Calculated properties

According to HSE06 (with PBE's spin-orbit coupling added), In2BeAt4 in P2_1, No. 4 (gap: HSE06, wavelength: 589, thickness: 500) has a calculated band gap indirectness with SOC (E_dir − Eg) of 0.04 eV.

According to HSE06 (with PBE's spin-orbit coupling added), LuPbO2F in Pnma, No. 62 (gap: HSE06, wavelength: 589, thickness: 500) has a calculated band gap indirectness with SOC (E_dir − Eg) of 0.23 eV.

According to HSE06 (with PBE's spin-orbit coupling added), bismuth telluride iodide in P3m1, No. 156 (gap: HSE06, wavelength: 589, thickness: 500) has a calculated band gap indirectness with SOC (E_dir − Eg) of 0.00 eV.

At the HSE06 (with PBE's spin-orbit coupling added) level, Li2SrSnS4 in I-42m (gap: HSE06, wavelength: 589, thickness: 500) shows a calculated band gap indirectness with SOC (E_dir − Eg) of 0.00 eV.

According to HSE06 (with PBE's spin-orbit coupling added), HfSn2O6 in Pnnm (gap: HSE06, wavelength: 589, thickness: 500) has a calculated band gap indirectness with SOC (E_dir − Eg) of 0.00 eV.